HSE gives orthorhombic ZnSb (Pbca) a theoretical least direct gap of 0.94 eV.
r²SCAN predicts that orthorhombic TiFeAs (Pnma) has a shear modulus of 79 GPa and a Young's modulus of 200 GPa.
r²SCAN predicts that SrZrN2 (P4/nmm) has an electronic permittivity by r2SCAN of 6.26.
Boltzmann equation in PBEsol predicts that triclinic BaGa2SiS6 (P1) (temperature: 300, grain: 20) has a mean lattice thermal conductivity at 300 K by the Boltzmann equation in PBEsol of 1.00 W/(m K), a lattice thermal conductivity in its worst direction at 300 K by the Boltzmann equation in PBEsol of 0.91 W/(m K), a ratio of the best direction's lattice thermal conductivity to the worst's at 300 K by the Boltzmann equation in PBEsol of 1.22, a mean width of the phonons, as a share of their frequency, at 300 K by the Boltzmann equation in PBEsol of 2.59 %, a share of the lattice thermal conductivity that is tunnelling between modes at 300 K by the Boltzmann equation in PBEsol of 11.58 % and a mean lattice thermal conductivity in grains of 20 nm at 300 K by the Boltzmann equation in PBEsol of 0.592 W/(m K).
r²SCAN+rVV10 predicts that monoclinic Sc2NiAs (P21/m) has a shear modulus of 63 GPa and a Young's modulus of 157 GPa.
r²SCAN gives tetragonal HfNi4P2(211) surface (P42/mnm) (no spin) a work function of 4.6 eV.
r²SCAN, from the Fermi surface predicts that orthorhombic CoBe2 (Cmcm) has a mean plasma frequency of 4.89 eV.
r²SCAN predicts that hexagonal InAl2N3 (P63mc) has an electronic permittivity by r2SCAN of 5.12.